First-principles data

InGa₂N₃ (space group #186) by r2SCAN => density 6.44 g/cm³, energy above competing phases 76 meV/atom, cohesive energy 4.13 eV/atom
Hf₃Nb₂As₃ (space group #193) by r2SCAN => density 10.96 g/cm³, cohesive energy 5.86 eV/atom, states at Fermi level 0.571 per eV per atom
Ca7HgIn16O32 (space group P-43m), no spin by r2SCANh => density 5.93 g/cm³
PdZn₄ (space group #87) by r2SCAN => density 8.80 g/cm³, energy above competing phases 18 meV/atom, cohesive energy 2.30 eV/atom, states at Fermi level 0.20 per eV per atom